compound	method	remark	result
tetragonal BaTiO3(110) with a tetragonal Ba2SnO4(001) overlayer, lattice match 2	r²SCAN+rVV10 with HSE06 band edges	-	valence band offset ΔE_v (positive if lower in BaTiO3) 0.807 eV; conduction band offset ΔE_c (positive if lower in BaTiO3) 1.94 eV
tetragonal Ba2ZnN2(001) with a trigonal SrZn2P2(0001) overlayer, lattice match 3	r²SCAN+rVV10 with HSE06 band edges	-	valence band offset ΔE_v (positive if lower in Ba2ZnN2) 0.0579 eV; conduction band offset ΔE_c (positive if lower in Ba2ZnN2) 0.320 eV
orthorhombic MgNb2O6(100) with a cubic Li2O(111) overlayer	r²SCAN+rVV10 with HSE06 band edges	-	valence band offset ΔE_v (positive if lower in MgNb2O6) 1.54 eV; conduction band offset ΔE_c (positive if lower in MgNb2O6) 3.03 eV
cubic Si(110) with a rhombohedral Cr2O3(01-12) overlayer, lattice match 2	r²SCAN+rVV10 with HSE06 band edges	-	valence band offset ΔE_v (positive if lower in Si) -2.44 eV; conduction band offset ΔE_c (positive if lower in Si) 0.987 eV
rhombohedral Sb2Te2Se(0001) with an orthorhombic Ba2ZnBi2(110) overlayer	r²SCAN+rVV10 with HSE06 band edges	-	valence band offset ΔE_v (positive if lower in Sb2Te2Se) 1.01 eV; conduction band offset ΔE_c (positive if lower in Sb2Te2Se) 0.835 eV
monoclinic Ba2TiO4(010) with a cubic SnF3(111) overlayer	r²SCAN+rVV10 with HSE06 band edges	-	valence band offset ΔE_v (positive if lower in Ba2TiO4) -0.545 eV; conduction band offset ΔE_c (positive if lower in Ba2TiO4) -2.34 eV
cubic BaS(100) with a tetragonal MgSb2O6(100) overlayer	r²SCAN+rVV10 with HSE06 band edges	-	valence band offset ΔE_v (positive if lower in BaS) -1.40 eV; conduction band offset ΔE_c (positive if lower in BaS) -1.19 eV
cubic HfO2(111) with a tetragonal NaMgAs(001) overlayer	r²SCAN+rVV10 with HSE06 band edges	-	valence band offset ΔE_v (positive if lower in HfO2) 4.55 eV; conduction band offset ΔE_c (positive if lower in HfO2) 0.869 eV
trigonal AgScSe2(10-14) with a trigonal Er2O2Se(01-11) overlayer	r²SCAN+rVV10 with HSE06 band edges	4f levels left out	valence band offset ΔE_v (positive if lower in AgScSe2) -0.536 eV; conduction band offset ΔE_c (positive if lower in AgScSe2) 1.09 eV
I-42d CuAlS2(101) on P63mc AlN(10-10)	r²SCAN+rVV10 with HSE06 band edges	-	valence band offset ΔE_v (positive if lower in AlN) 1.23 eV; conduction band offset ΔE_c (positive if lower in AlN) -1.28 eV
cubic InP(110) with a tetragonal AlInP2(100) [zincblende (110)] overlayer	r²SCAN+rVV10 with HSE06 band edges	-	valence band offset ΔE_v (positive if lower in InP) -0.310 eV; conduction band offset ΔE_c (positive if lower in InP) 0.495 eV
hexagonal MoTe2(0001) with a rhombohedral Ge4As2Te7(0001) overlayer	r²SCAN+rVV10 with HSE06 band edges	-	valence band offset ΔE_v (positive if lower in MoTe2) 0.751 eV; conduction band offset ΔE_c (positive if lower in MoTe2) -0.293 eV
orthorhombic SrZnO2(100) with a trigonal Pd3P2S8(0001) overlayer, lattice match 2	r²SCAN+rVV10 with HSE06 band edges	-	valence band offset ΔE_v (positive if lower in SrZnO2) -1.30 eV; conduction band offset ΔE_c (positive if lower in SrZnO2) -2.63 eV
rhombohedral Sb2Te3(0001) with a cubic ZnS(110) overlayer	r²SCAN+rVV10 with HSE06 band edges	-	valence band offset ΔE_v (positive if lower in Sb2Te3) -1.77 eV; conduction band offset ΔE_c (positive if lower in Sb2Te3) 1.43 eV
rhombohedral NaErS2(0001) with a trigonal La2O3(01-11) overlayer, lattice match 2	r²SCAN+rVV10 with HSE06 band edges	4f levels left out	valence band offset ΔE_v (positive if lower in NaErS2) -1.94 eV; conduction band offset ΔE_c (positive if lower in NaErS2) 0.201 eV
tetragonal CuGaS2(103) with a tetragonal CuAlSe2(103) overlayer, lattice match 3	r²SCAN+rVV10 with HSE06 band edges	-	valence band offset ΔE_v (positive if lower in CuGaS2) 0.0850 eV; conduction band offset ΔE_c (positive if lower in CuGaS2) 0.211 eV